DFT results

Formula & Symmetry & System & Theory & Remark & Result \\
\hline
amorphous SiOCN with 11% H (modelled as Si40O40N18C10H14) & - & reaction Si-N + HBr → Si-Br + H-N of one molecule with one Si-N bond, at one 1.78 Å bond picked as typical, with the attacked Si bonded to 1 O, 2 N and 1 C, and the leaving N to 3 Si at angles of 109° and 126° to the bond & transition-state theory on r2SCAN+rVV10 & not checked against measurements; the glass is a bond-switching model; the attacked bond doesn't fully break; no tunnelling or back reaction & log10 prefactor (s⁻¹, incl. ZPE term, 25 °C) 12.9; log10 of the reaction rate constant k in s⁻¹ at 400 °C, starting from the molecular precursor state beside the bond -1.9; log10 of the number of reactions per bond per second at 400 °C when equilibrated with the gas at 1 bar -4.9; log10 prefactor (s⁻¹, incl. ZPE term, 400 °C) 12.7; log10 of the reaction rate constant k in s⁻¹ at 900 °C, starting from the molecular precursor state beside the bond 4.3; log10 of the number of reactions per bond per second at 900 °C when equilibrated with the gas at 1 bar -0.4 \\
theta-Al2O3 & C2/m & O monovacancy adjacent to O-site N, charge 0, spin 1/2, on the O site with 3 Al at a mean 1.83 Å and the O site with 4 Al at a mean 1.93 Å, about Cs symmetry, nucleus: O with 4 Al at 1.78 to 1.99 Å, 1.78 Å from the atom with the most spin & r2SCAN on HSE06 geometries & this charge is never the stable one; in a test radical the isotropic part was over 25% off the all-electron value & a_iso(¹⁷O) -20.8 MHz; anisotropic part b of the ¹⁷O hyperfine interaction (A∥ = a_iso + 2b) -3.67 MHz \\
gas-phase ligand exchange between GeH4 and Al(C2H5)3 to form GeH3CH2CH3 and AlH(C2H5)2 & - & - & ωB97X-D3(BJ) & - & ΔS_rxn at 298 K and 1 bar 30.7 J/(mol K); ZPE correction to ΔH_rxn 2.4 kJ mol⁻¹ \\
amorphous oxide of In and Ga in the atomic ratio 1:1 & - & In atom (bonded to 5 O; 3.86 Å from the defect) at interstitial H (charge -1; as a hydroxyl; nearest metals In at 2.4 Å, Ga at 2.6 Å, In at 2.8 Å, Ga at 3.1 Å and Ga at 3.3 Å) & HSE06 on r2SCAN geometries & such values missed their lab check, which had only other elements; a learned potential made the glass; metals trap two of the electrons, and in HSE06 such forms are almost never as stable as charge +1 & ¹¹⁵In quadrupolar coupling constant C_Q -175 MHz \\
Co & Fm-3m & N interstitial defect, 108 atoms in the defect-free supercell & r2SCAN & - & Bader charge on N -1.22 e; shortest N-Co interatomic distance 1.87 Å; CN(N) 6; relaxation volume ΔV_rel 6.6 Å3; isotropic elastic dipole P_iso 8.6 eV \\
Si2 Ti1 & Cmcm & S interstitial defect, other low-energy S position, 3 Si + 2 Ti coordination, distance to nearest ideal Si site 1.36 Å & r2SCAN & - & shortest S-Si interatomic distance 2.03 Å; shortest S-Ti interatomic distance 2.23 Å \\
Ga1 Sb1 & F-43m & primary Ga recoil, 144-atom simulation box at 0 K, 4 bonded Sb neighbours, knock-on along [-1 0.15 0.55] at 46° to the direction towards one of them, Sb atom 4.9 Å forward along the recoil axis and 1.2 Å off it & r2SCAN molecular dynamics & - & peak displacement of the struck atom (6.91 eV recoil) 3.22 Å; peak displacement of the struck atom (8.29 eV recoil) 3.46 Å; peak displacement of the struck atom (9.95 eV recoil) 3.61 Å; peak displacement of the struck atom (11.9 eV recoil) 3.71 Å; peak displacement of the struck atom (14.3 eV recoil) 3.77 Å; peak displacement of the struck atom (17.2 eV recoil) 3.79 Å \\
α-cristobalite SiO2(101) with 4.9 single silanols per nm² & - & band of the bend of OH bonded to Si (mixed with the Si-O stretch of OH bonded to Si; motion of the slab's own bonds; the lower in wavenumber of 2 such; 2 modes per cell) at the reacting site after the step O-SiMe3* + MoO2Cl2 → O-MoO2Cl* + SiMe3Cl (earlier: SiMe3(NMe2) binds at O-H and loses NMe2 as HNMe2), 1.6 nm² cell & PBEsol & not checked against measurements; the product may have lower forms; less sure, as it couples to atoms that were held & IR intensity per cell from the dynamic dipole normal to the surface 4.4 km/mol \\
β-Si3N4(0001) with 6.0 NH2 and 6.0 NH per nm² & - & band of the symmetric C-H stretch of CH3 bonded to C (one mode per cell) at the reacting site after the step N-H* + Ru(EtCp)(dmpd) → N-Ru(EtCp)* + Hdmpd (dmpd = 2,4-dimethylpentadienyl), 1.5 nm² cell & PBEsol & not checked against measurements; the product may have lower forms & IR intensity per cell from the dynamic dipole normal to the surface 0.2 km/mol \\
pristine (-111) facet of m-ZrO2 & - & F atom (bonded to C, and to Zr of the surface) of intact adsorbed CF4, surface coverage 0.75 nm⁻² & PBEsol ΔSCF on r2SCAN+rVV10 geometries & its lab check passed, but had no case like this & EB(F 1s) (adsorbate-free surface E_vac = 0, calibrated to one experimental line) 694.62 eV \\
Si3H8 adsorbed on Si-terminated Mo3Si(110) precovered with 3.7 N(CH3)2 per nm² & - & 1.35 nm² cell & RPBE//rev-vdW-DF2 & the same calculation in rev-vdW-DF2 missed its lab check on clean surfaces; the layer rearranges into a higher form than its reference, and a lower one may exist; an adsorbate has partly split; it may split as it lands; the search may have missed a lower arrangement of the layer & ΔE_ads relative to the clean surface (positive = weaker adsorption) 0.79 eV \\
zinc substituted for silicon at the (011) twin boundary in MnP-structured NiSi & - & 1 solute atom per 0.66 nm² & PBEsol & not checked against measurements & Rice-Wang strengthening energy per solute atom (positive = strengthening, negative = embrittling), solute in its most stable site on either fracture surface -0.47 eV \\